* NiCuSb2 (102) surface (space group Pmma): RPBE RPBE Ead(CO) -0.82 eV
* Ni3InSnS2 (001) surface (space group P2/m): RPBE RPBE Ead(CO) -0.47 eV